Calculated properties

[r2SCAN meta-GGA] GaZn₂Mg₃ (P4/mmm): magnitude of CQ(Ga) = 6.17 MHz, highest pure quadrupole resonance frequency of gallium = 3.09 MHz
[r2SCAN meta-GGA] Sn₂Ga₃IrLa₃ (P6̄2m): magnitude of CQ(Ga) = 35.4 MHz, highest pure quadrupole resonance frequency of gallium = 17.7 MHz, principal EFG component Vzz at the Sn site = -24.5 ×10²¹ V/m², tin electric field gradient (EFG) asymmetry parameter = 0.00
[r2SCAN meta-GGA] TlYS₂O₈ (P3̄m1): magnitude of CQ(S) = 5.68 MHz, highest pure quadrupole resonance frequency of sulfur = 2.84 MHz
[r2SCAN meta-GGA] Cu₂KSe₂ (I4/mmm): magnitude of CQ(Cu) = 12.1 MHz, highest pure quadrupole resonance frequency of copper = 6.06 MHz, principal EFG component Vzz at the Se site = -8.00 ×10²¹ V/m², selenium electric field gradient (EFG) asymmetry parameter = 0.00
[r2SCAN meta-GGA] CrVHf (Imma): magnitude of CQ(V) = 0.897 MHz, highest pure quadrupole resonance frequency of vanadium = 0.179 MHz, principal EFG component Vzz at the Cr site = -0.33 ×10²¹ V/m², chromium electric field gradient (EFG) asymmetry parameter = 0.85, magnitude of CQ(Cr) = 1.18 MHz, highest pure quadrupole resonance frequency of chromium = 0.657 MHz
[r2SCAN meta-GGA] GaIn₃Pd₄Ba₂ (P4̄m2): magnitude of CQ(Ga) = 12.7 MHz, highest pure quadrupole resonance frequency of gallium = 6.35 MHz
[r2SCAN meta-GGA] CuHf₆Sb₂ (P6̄2m): magnitude of CQ(Sb) = 11.4 MHz, highest pure quadrupole resonance frequency of antimony = 3.41 MHz
[r2SCAN meta-GGA] Zn2TiO4 (C2/m): magnitude of CQ(Ti) = 23.0 MHz, highest pure quadrupole resonance frequency of titanium = 4.83 MHz
[r2SCAN meta-GGA] Au₃GeBi₂ (Imm2): magnitude of CQ(Bi) = 140 MHz, highest pure quadrupole resonance frequency of bismuth = 23.3 MHz
[r²SCAN+rVV10] C₁₂H₁₂Cl₄N₂O₂Pu (P1̄): magnitude of CQ(O) = 1.43 MHz, highest pure quadrupole resonance frequency of oxygen = 0.428 MHz
[r2SCAN meta-GGA] InZn₂Sr (Pmma): magnitude of CQ(In) = 42.2 MHz, highest pure quadrupole resonance frequency of indium = 6.81 MHz
[r²SCAN+U] CoSrBaO₄ (P2₁/m): magnitude of CQ(Sr) = 49.9 MHz, highest pure quadrupole resonance frequency of strontium = 8.04 MHz, principal EFG component Vzz at the Co site = 2.71 ×10²¹ V/m², cobalt electric field gradient (EFG) asymmetry parameter = 0.47, magnitude of CQ(Co) = 27.5 MHz, highest pure quadrupole resonance frequency of cobalt = 5.76 MHz
[r2SCAN meta-GGA] RuRh₂MgO₆ (R3): magnitude of CQ(Ru) = 198 MHz, highest pure quadrupole resonance frequency of ruthenium = 59.0 MHz
[r2SCAN meta-GGA] NiCo (P3̄m1): magnitude of CQ(Ni) = 0.300 MHz, highest pure quadrupole resonance frequency of nickel = 0.150 MHz
[r2SCAN meta-GGA] CuNi₃Ca₂ (R3̄m): magnitude of CQ(Ni) = 10.5 MHz, highest pure quadrupole resonance frequency of nickel = 5.27 MHz, principal EFG component Vzz at the Cu site = -5.62 ×10²¹ V/m², copper electric field gradient (EFG) asymmetry parameter = 0.00, magnitude of CQ(Cu) = 29.9 MHz, highest pure quadrupole resonance frequency of copper = 14.9 MHz
[r2SCAN meta-GGA] InSr₂LiB₄O₁₀ (P2₁/c): magnitude of CQ(In) = 97.5 MHz, highest pure quadrupole resonance frequency of indium = 15.6 MHz
[r²SCAN+rVV10] Cs2NaBi (Cmcm): magnitude of CQ(Na) = 7.56 MHz, highest pure quadrupole resonance frequency of sodium = 3.78 MHz, principal EFG component Vzz at the Bi site = 10.6 ×10²¹ V/m², bismuth electric field gradient (EFG) asymmetry parameter = 0.63, magnitude of CQ(Bi) = 108 MHz, highest pure quadrupole resonance frequency of bismuth = 17.4 MHz
[r²SCAN+rVV10] Ba₈Sb₃AsI₄ (R3̄m): magnitude of CQ(As) = 23.7 MHz, highest pure quadrupole resonance frequency of arsenic = 11.8 MHz
[r²SCAN+rVV10] NbMnCs₂Se₄ (Fddd): magnitude of CQ(Mn) = 32.8 MHz, highest pure quadrupole resonance frequency of manganese = 9.83 MHz, principal EFG component Vzz at the Nb site = -9.66 ×10²¹ V/m², niobium electric field gradient (EFG) asymmetry parameter = 0.22, magnitude of CQ(Nb) = 74.7 MHz, highest pure quadrupole resonance frequency of niobium = 12.4 MHz
[r2SCAN meta-GGA] 3R β-CuSCN (R3m): magnitude of CQ(S) = 36.0 MHz, highest pure quadrupole resonance frequency of sulfur = 18.0 MHz
[r2SCAN meta-GGA] Sr2ZnPtO6 (R-3): magnitude of CQ(Zn) = 1.44 MHz, highest pure quadrupole resonance frequency of zinc = 0.432 MHz, principal EFG component Vzz at the O site = 12.0 ×10²¹ V/m², oxygen electric field gradient (EFG) asymmetry parameter = 0.04, magnitude of CQ(O) = 7.43 MHz, highest pure quadrupole resonance frequency of oxygen = 2.23 MHz
[r2SCAN meta-GGA] MnAlGe (manganese aluminum germanide) (Cm): magnitude of CQ(Al) = 2.85 MHz, highest pure quadrupole resonance frequency of aluminum = 0.757 MHz, principal EFG component Vzz at the Ge site = 5.32 ×10²¹ V/m², germanium electric field gradient (EFG) asymmetry parameter = 0.61, magnitude of CQ(Ge) = 25.2 MHz, highest pure quadrupole resonance frequency of germanium = 4.07 MHz
[r2SCAN meta-GGA] AlFe₁₄V (Cmmm): magnitude of CQ(Al) = 1.13 MHz, highest pure quadrupole resonance frequency of aluminum = 0.320 MHz
[r2SCAN meta-GGA] CrZnTeO₆ (P3̄1c): magnitude of CQ(O) = 6.92 MHz, highest pure quadrupole resonance frequency of oxygen = 1.90 MHz
[r²SCAN+U] TaMnSr₂O₆ (C2/m): magnitude of CQ(Mn) = 30.4 MHz, highest pure quadrupole resonance frequency of manganese = 9.09 MHz, principal EFG component Vzz at the Ta site = -18.1 ×10²¹ V/m², tantalum electric field gradient (EFG) asymmetry parameter = 0.22, magnitude of CQ(Ta) = 1385 MHz, highest pure quadrupole resonance frequency of tantalum = 295 MHz
[r2SCAN meta-GGA] Ga₂PtLi₂ (R3̄m): magnitude of CQ(Ga) = 25.7 MHz, highest pure quadrupole resonance frequency of gallium = 12.8 MHz
[r2SCAN meta-GGA] KTaP₄O₁₃ (P2₁2₁2₁): magnitude of CQ(Ta) = 305 MHz, highest pure quadrupole resonance frequency of tantalum = 64.6 MHz
[r2SCAN meta-GGA] CuLa₂SbS₅ (Ima2): magnitude of CQ(Sb) = 304 MHz, highest pure quadrupole resonance frequency of antimony = 90.5 MHz
[r2SCAN meta-GGA] In₂TlMg₃Gd₃ (P6̄2m): magnitude of CQ(In) = 161 MHz, highest pure quadrupole resonance frequency of indium = 26.8 MHz
[r2SCAN meta-GGA] InCu₂Se₂S (Cc): magnitude of CQ(S) = 8.27 MHz, highest pure quadrupole resonance frequency of sulfur = 4.41 MHz
[r²SCAN+U] Co₂Bi₂O₇ (Fd3̄m): magnitude of CQ(Co) = 10.6 MHz, highest pure quadrupole resonance frequency of cobalt = 2.28 MHz
[r²SCAN+U] SrCoP₂O₈ (R3̄): magnitude of CQ(Co) = 128 MHz, highest pure quadrupole resonance frequency of cobalt = 27.4 MHz, principal EFG component Vzz at the P site = -1.68 ×10²¹ V/m², phosphorus electric field gradient (EFG) asymmetry parameter = 0.00